{"compound": "Cr2TiW2N5", "space_group": "P3m1", "method": "PBEsol", "net magnetic moment μ [μ_B/atom]": 0.06}
{"compound": "Ni3PtAg5", "space_group": "Imm2", "system": "non-spin-polarized", "method": "HSE06", "remark": "doubtful: it includes the strain energy of another functional's geometry", "total energy relative to the FM-initialised calculation [meV per Ni atom]": 566.3}